According to r2SCAN, at 0 K, by one route, O8 Sr6 Zr1 (space group Fm-3m) has a spontaneous polarization of 0 μC cm⁻².